Computed values

hybrid DFT (HSE06) gives Al3 In2 N6 Sc1 in P3m1, trigonal a calculated widest gap near the Fermi level of 1.796 eV and a calculated gap between filled and empty levels of 1.796 eV.

DFT-PBEsol gives the (100) surface of NdRh2Si2 in I4/mmm (8.1 Å film) (remark: 4f levels left out) a calculated band gap of 0.00 eV.

AM05 predicts that neutral H in an interstitial position (Hᵢ) in C3 Ta2 Zr1 in P3̄m1, trigonal (36-atom cell, chemical potentials of the pure elements) (remark: doubtful: it includes the strain energy of another functional's geometry) has a formation energy of 0.83 eV.

DFT-PBEsol predicts that InGaAl2O6 in Cm has a calculated widest gap near the Fermi level of 2.692 eV and a calculated gap between filled and empty levels of 2.692 eV.

DFT-PBEsol predicts that the (100) surface of CsScF4 in I-4m2 (8.1 Å film) has an electron affinity of 1.69 eV.

DFT (LDA) predicts that a 2D sheet of S6 Sn1 Ta1 Zr1 has a density of states within about 0.4 eV of the Fermi level of 0.262 states/eV per atom.

BLYP predicts that the (101̄0) facet of Cu5 Zn1 in P3̄m1, trigonal (8.8 Å slab) has a calculated band gap of 0.00 eV.

RPBE gives the (100) facet of ordered Sn₀.₅Si₀.₅ in I4̄m2, tetragonal (8.0 Å slab) a work function of 4.02 eV.

MACE-MPA-0 (machine-learned potential) gives Al4 Hg1 Ni1 in R3̄m, rhombohedral a lowest optical phonon at the zone centre (negative if imaginary) of 76.74 cm⁻¹.

DFT-PBEsol gives the (112̄0) facet of C1 Ge1 Si2 in P3m1, trigonal (3.4 Å slab) a density of states within about 0.2 eV of the Fermi level of 0.121 states/eV per atom.

DFT-PBE predicts that the (110) surface of chalcopyrite CuInSe2 in I-42d (8.3 Å film) has a mean distance to the nearest neighbour of 2.442 Å, a distance between the film's outermost nuclei of 6.713 Å and a shortest distance between two atoms of 2.341 Å.

PET-MAD-S 1.6 (machine-learned potential) gives As1 I1 Sn2 in R3̄m, rhombohedral (remark: without LO-TO splitting) a highest zone-center phonon frequency of 138 cm⁻¹.

DFT (LDA) predicts that the (11-20) surface of hexagonal-diamond Ge in P63/mmc (8.0 Å film, hydrogen-capped) has an electron affinity of 3.45 eV.

PET-OMat-S (machine-learned potential) gives the (010) facet of ordered TaAs₀.₅P₀.₅ in Imm2, orthorhombic (3.4 Å slab) a surface energy of 1.80 J/m².

PET-OMat-S (machine-learned potential) gives a neutral Al vacancy (site 1 of 2) in GaAl2N3 in R3 (48-atom cell, from the pure elements) a formation energy of 9.32 eV.

RPBE predicts that an As atom occupying a Ge lattice site (As_{Ge}) (site 1 of 3) in ordered Ge₀.₂₅Si₀.₇₅ in P1, triclinic (1 in every 6 substituted) has a calculated widest gap near the Fermi level of 0.486 eV and a calculated gap between filled and empty levels of 0.000 eV.

DFT-PBEsol predicts that the (10-10) surface of NiAs-type CrSb in P63/mmc (6.8 Å film) has a density of states within about 0.2 eV of the Fermi level of 0.582 states/eV per atom, a spin polarisation near the Fermi level of 48.73 % and a largest spin moment on one atom of 2.965 μB.

DFT (r2SCAN) gives Ge1 La1 O8 Si1 Ta1 in I4̄m2, tetragonal a formation energy of -2.79 eV per atom.

DFT-PBEsol predicts that C1 Hf3 N2 in P2/m, monoclinic has a formation energy of -1.72 eV per atom.

DFT-PBE predicts that the (010) facet of Mo1 Nb1 in Cmmm, orthorhombic (13.8 Å slab) has a mean distance to the nearest neighbour of 2.750 Å, a distance between the film's outermost nuclei of 11.51 Å and a shortest distance between two atoms of 2.685 Å.

DFT (LDA) predicts that a (0001) film of Sb (about 7 Å thick, with Sn for the outermost Sb) has a work function of 4.59 eV.

PET-MAD-S 1.6+D3(BJ) (machine-learned potential) predicts that Nb1 O5 Ta1 in Cm, monoclinic has a volume of 13.8 Å³ per atom.

DFT-PBE predicts that Cd2 Mg1 S1 Te2 in I4̄m2, tetragonal has a lattice constant a of 4.498 Å and a lattice constant c of 18.96 Å.

MACE-MPA-0 (machine-learned potential) gives the (010) facet of petříčekite (copper diselenide) (9.3 Å slab) a surface energy of 0.10 J/m².